Calculated properties

the gas-phase ion-pair formation e⁻ + LaCl2(NHtBu) → LaCl(NHtBu)⁺ + Cl⁻ + e⁻ was studied in PBE0-D3(BJ)//ωB97X-D3(BJ) (remark: not checked against measurements), where its thermochemical onset at 0 K equals 6.82 eV. Within PBE0-D3(BJ)//ωB97X-D3(BJ), the gas-phase dissociative ionization e⁻ + SbH(NEtMe)2 → SbH(NEtMe) + NEtMe⁺ (rearranged) + 2 e⁻ (remark: not checked against measurements) is found to have a thermochemical onset at 0 K of 7.29 eV. the gas-phase dissociative electron attachment e⁻ + ZnMe(OAc) → Zn(OAc)⁻ (rearranged) + CH3 was studied in CCSD(T)//ωB97X-D3(BJ) (remark: not checked against measurements), where its thermochemical onset at 0 K equals 1.46 eV. the gas-phase dissociative ionization e⁻ + SeMe(NHtBu) → Se(NHtBu)⁺ + CH3 + 2 e⁻ was studied in B2GP-PLYP-D3(BJ)//ωB97X-D3(BJ) (remark: not checked against measurements), where its thermochemical onset at 0 K equals 9.83 eV. the gas-phase ion-pair formation e⁻ + CuCp(C2H4) → CuCp⁻ + C2H4⁺ + e⁻ was studied in CCSD(T)//ωB97X-D3(BJ) (remark: not checked against measurements; a structure keeps a stray imaginary mode), where its thermochemical onset at 0 K equals 11.62 eV. Within CCSD(T)//ωB97X-D3(BJ), the gas-phase dissociative ionization e⁻ + B(NMe2) → B + NMe2⁺ (rearranged) + 2 e⁻ (remark: not checked against measurements) is found to have a thermochemical onset at 0 K of 10.87 eV. the gas-phase dissociative electron attachment e⁻ + PMe2(NiPr2) → PMe(NiPr2) + CH3⁻ was studied in B2GP-PLYP-D3(BJ)//ωB97X-D3(BJ) (remark: not checked against measurements), where its thermochemical onset at 0 K equals 2.96 eV. the gas-phase dissociative electron attachment e⁻ + NbCl4(OiPr) → NbCl3(OiPr)⁻ + Cl was studied in r2SCAN-D4//ωB97X-D3(BJ) (remark: not checked against measurements), where its thermochemical onset at 0 K equals 1.77 eV. the gas-phase dissociative ionization e⁻ + GeMe3(NMe2) → GeMe3 + NMe2⁺ (rearranged) + 2 e⁻ was studied in PBE0-D3(BJ)//ωB97X-D3(BJ) (remark: not checked against measurements), where its thermochemical onset at 0 K equals 8.97 eV. the gas-phase dissociative electron attachment e⁻ + Co(NH2)(iPr-amd) → Co(iPr-amd)⁻ + NH2 (iPr-amd: N,N'-diisopropylacetamidinato) was studied in ωB97M-V//ωB97X-D3(BJ) (remark: not checked against measurements; a ground state's spin is unsure), where its thermochemical onset at 0 K equals 3.24 eV. Within r2SCAN-D4//ωB97X-D3(BJ), the gas-phase dissociative electron attachment e⁻ + TiH(vinyl)3 → Ti(vinyl)3 + H⁻ (remark: not checked against measurements) is found to have a thermochemical onset at 0 K of 1.85 eV. Within B2GP-PLYP-D3(BJ)//ωB97X-D3(BJ), the gas-phase dissociative ionization e⁻ + YCl2(NiPr2) → YCl(NiPr2)⁺ (rearranged) + Cl + 2 e⁻ (remark: not checked against measurements) is found to have a thermochemical onset at 0 K of 10.78 eV. Within ωB97M-V//ωB97X-D3(BJ), the gas-phase dissociative electron attachment e⁻ + TeH(NEt2) → TeH + NEt2⁻ (remark: not checked against measurements) is found to have a thermochemical onset at 0 K of 0.92 eV. the gas-phase dissociative electron attachment e⁻ + RhCp(NCMe) → Rh(NCMe)⁻ + Cp (NCMe: acetonitrile) was studied in B2GP-PLYP-D3(BJ)//ωB97X-D3(BJ) (remark: not checked against measurements; a ground state's spin is unsure; an electronic state is unsure), where its thermochemical onset at 0 K equals 3.39 eV. Within ωB97M-V//ωB97X-D3(BJ), the gas-phase ion-pair formation e⁻ + HfEt(NMe2) → HfEt⁻ + NMe2⁺ (rearranged) + e⁻ (remark: not checked against measurements; the spin-orbit correction may lower a closed shell slightly too much) is found to have a thermochemical onset at 0 K of 9.73 eV. the gas-phase dissociative electron attachment e⁻ + Zr(MeCp)(OMe) → Zr(MeCp)⁻ + OCH3 was studied in CCSD(T)//ωB97X-D3(BJ) (remark: not checked against measurements), where its thermochemical onset at 0 K equals 4.50 eV. the gas-phase dissociative ionization e⁻ + ZrCl3(dmae) → ZrCl3 + dmae⁺ (rearranged) + 2 e⁻ (dmae: 2-dimethylaminoethoxo) was studied in r2SCAN-D4//ωB97X-D3(BJ) (remark: not checked against measurements), where its thermochemical onset at 0 K equals 10.27 eV. Within PBE0-D3(BJ)//ωB97X-D3(BJ), the gas-phase dissociative ionization MoCl5(py) + e⁻ → [MoCl4(py)]⁺ + Cl + 2 e⁻ (py: pyridine) (remark: not checked against measurements) is found to have a thermochemical onset at 0 K of 9.82 eV. the gas-phase dissociative electron attachment e⁻ + La(allyl)3 → La(allyl)2 + allyl⁻ was studied in r2SCAN-D4//ωB97X-D3(BJ) (remark: not checked against measurements), where its thermochemical onset at 0 K equals 2.39 eV. the gas-phase dissociative electron attachment e⁻ + Cu(nacnac)(OH2) → Cu(OH2)⁻ (as loosely held pieces) + nacnac (nacnac: N,N'-dimethyl-2,4-pentanediiminato) was studied in r2SCAN-D4//ωB97X-D3(BJ) (remark: not checked against measurements), where its thermochemical onset at 0 K equals 2.34 eV. Within CCSD(T)//ωB97X-D3(BJ), the gas-phase ion-pair formation e⁻ + SiH(NMe2)3 → SiH(NMe2)2⁻ + NMe2⁺ (rearranged) + e⁻ (remark: not checked against measurements) is found to have a thermochemical onset at 0 K of 8.87 eV. the gas-phase ion-pair formation e⁻ + Pt(OH)(acac) → Pt(acac)⁺ + OH⁻ + e⁻ (acac: acetylacetonato) was studied in ωB97M-V//ωB97X-D3(BJ) (remark: not checked against measurements), where its thermochemical onset at 0 K equals 8.90 eV. the gas-phase ion-pair formation e⁻ + WO2(NMe2)2 → WO2(NMe2)⁻ + NMe2⁺ (rearranged) + e⁻ was studied in PBE0-D3(BJ)//ωB97X-D3(BJ) (remark: not checked against measurements), where its thermochemical onset at 0 K equals 8.04 eV. Within PBE0-D3(BJ)//ωB97X-D3(BJ), the gas-phase ion-pair formation e⁻ + CoCp(NCMe) → CoCp⁻ + MeCN⁺ + e⁻ (NCMe: acetonitrile) (remark: not checked against measurements; a ground state's spin is unsure; a structure keeps a stray imaginary mode) is found to have a thermochemical onset at 0 K of 12.55 eV.